Q: What does rev-vdW-DF2 give for the band of the symmetric C-H stretch of CH3 bonded to C (mixed with the antisymmetric C-H stretch of CH3 bonded to N; one mode per cell) at the reacting site before the step O-Hf(NEtMe)(OH)2* + H2O → O-Hf(OH)3* + HNEtMe (earlier: Hf(NEtMe)4 binds at O-H and loses NEtMe as HNEtMe, then H2O replaces the grafted group's NEtMe with OH, releasing HNEtMe (twice)) on Q³ α-cristobalite SiO2(101) surface (4.9 SiOH nm⁻²) (1.6 nm² surface cell) (remark: not checked against measurements)?
A: The infrared intensity (per cell, field normal to the surface) is 0.1 km/mol.

Q: What does DFT-PBEsol give for the band of the C-C stretch of CH3 bonded to C (mixed with the skeletal bend at SiH2 bonded to N and O; bend of OH bonded to Ga and In; the 3rd highest in wavenumber of 3 such; one mode per cell) at the reacting site before the step O-H* + O-SiH2(NHtBu)* → (O)2SiH2* + tBuNH2 (earlier: SiH2(NHtBu)2 binds at O-H and loses NHtBu as tBuNH2) on amorphous InGaZnO4 surface with 6.9 OH groups per nm² (1.2 nm² surface cell) (remark: not checked against measurements; one small patch, and a learned potential made the glass)?
A: The infrared intensity (per cell, field normal to the surface) is 0.3 km/mol.

Q: What does r2SCAN+rVV10 give for the band of the bend of OH bonded to two Al (the highest in wavenumber of 3 such; 2 modes per cell) at the reacting site after the step Ru(dmbd)(CO)3 → Ru(dmbd)(CO)2* + CO (dmbd = 2,3-dimethylbutadiene) on hydroxylated α-Al2O3(0001) (15.3 bridging OH/nm²) (1.4 nm² surface cell) (remark: not checked against measurements; the product may have lower forms)?
A: The infrared intensity (per cell, field normal to the surface) is 13 km/mol.

Q: What does DFT-PBEsol give for the band of the bend of OH bonded to Si (5 modes per cell) at the reacting site after the step O-H* + MoO2Cl2 → O-MoO2Cl* + HCl on 4H-SiC(0001), with one OH on each top Si atom (1.0 nm² cell) (remark: not checked against measurements; an idealized termination; the product may have lower forms; rough, from few k-points)?
A: The infrared intensity (per cell, summed over both in-plane directions) is 250 km/mol.

Q: What does rev-vdW-DF2 give for the band of the symmetric C-H stretch of CH3 bonded to C (2 modes per cell) at the reacting site after the step ZnEt2 → ZnEt* + Et* on pristine Ru(0001) slab (1.0 nm² surface cell) (remark: not checked against measurements; the product may have lower forms)?
A: The infrared intensity (per cell, field normal to the surface) is 18 km/mol.

Task: estimate the r2SCAN+rVV10 result for the band of the antisymmetric Hf-O stretch of O bonded to three Hf (mixed with the antisymmetric Hf-O stretch of O bonded to two Hf; skeletal bend at Hf bonded to seven O; one mode per cell) at the reacting site after the step HfCl3* → HfCl2* + Cl* (earlier: HfCl4 dissociates at its bond to Cl) on HfO2(-111) (monoclinic, clean surface) (1.3 nm² surface cell) (remark: not checked against measurements; the product may have lower forms; less sure, as it couples to atoms that were held).
Answer: infrared intensity (per cell, field normal to the surface) 2.1 km/mol

Task: estimate the rev-vdW-DF2 result for the band of the Si-Cl stretch of Cl bonded to Si (one mode per cell) at the reacting site after the step SiMe3Cl → SiMe3* + Cl* on unpassivated Si(100) reconstructed into asymmetric dimers with p(2×2) periodicity (1.2 nm² surface cell) (remark: not checked against measurements; the product may have lower forms).
Answer: infrared intensity (per cell, field normal to the surface) 12 km/mol

Q: What does DFT-PBEsol give for the band of the symmetric N-H stretch of weakly hydrogen-bonded NH2 bonded to Si (5 modes per cell) at the reacting site before the step Ru(dmbd)(CO)3 → Ru(dmbd)(CO)2* + CO (dmbd = 2,3-dimethylbutadiene) on β-Si3N4(0001) covered with NH2 (6.0 nm⁻²) and NH (6.0 nm⁻²) (1.5 nm² surface cell) (remark: not checked against measurements)?
A: The infrared intensity (per cell, field normal to the surface) is 11 km/mol.

Q: What does DFT-PBEsol give for the band of the skeletal bend at CH bonded to two C and two Mo (mixed with the skeletal bend at C bonded to two C and two Mo; the higher in wavenumber of 2 such; one mode per cell) at the reacting site after the step C5H5* → C5H4* + H* (earlier: Cp is adsorbed alone) on pristine Mo(110) slab (1.1 nm² surface cell) (remark: not checked against measurements; the product may have lower forms)?
A: The infrared intensity (per cell, field normal to the surface) is 0.2 km/mol.

Q: What does DFT-PBEsol give for the band of the Hf-N stretch of N bonded to two C and Hf (mixed with the rock of CH3 bonded to C; the highest in wavenumber of 3 such; one mode per cell) at the reacting site after the step O-H* + Hf(NEtMe)4 → O-Hf(NEtMe)3* + HNEtMe on Ge(100)-(2×1), with one OH and one H on each dimer, and every OH on the same side of the row (1.3 nm² cell) (remark: not checked against measurements; the product may have lower forms)?
A: The infrared intensity (per cell, field normal to the surface) is 2.8 km/mol.

Task: estimate the r2SCAN+rVV10 result for the band of the antisymmetric deformation of CH3 bonded to N (the higher in wavenumber of 2 such; 2 modes per cell) at the reacting site before the step SiMe3* → SiMe2* + Me* (earlier: SiMe3(NMe2) dissociates at its bond to NMe2) on pristine Ir(111) slab (1.0 nm² surface cell) (remark: not checked against measurements).
Answer: infrared intensity (per cell, field normal to the surface) 1.3 km/mol